Computed values

Calculations on an O atom (bonded to 3 In and 1 Zn; 3.64 Å from the defect) at interstitial H (charge -1; as a hydroxyl; nearest metals Ga at 2.7 Å, In at 2.8 Å, In at 2.8 Å, Zn at 2.9 Å and In at 2.9 Å) in amorphous InGaZnO4 with r2SCAN (remark: not checked against measurements; a learned potential made the glass; it may ionize in a larger cell; metals trap two of the electrons, and in HSE06 such forms are almost never as stable as charge +1; without the cell's charged background, about 0.2 eV higher per unit of positive charge; with the core hole its sign may differ) yield an initial-state O 1s binding-energy shift (relative to its element's mean in the defect-free film) of 0.16 eV and an initial-state O 1s binding-energy shift (relative to the same atom without the defect) of 0.04 eV.